mBEEF gives orthorhombic BaCa$_3$SbTe$_2$Cl [No. 71] (remark: doubtful: the cell and its end members may not have kept one structure) a mixing enthalpy with respect to I4/mmm Ba$_4$SbTe$_2$Cl and I4/mmm Ca$_4$SbTe$_2$Cl of 28.45 meV/atom.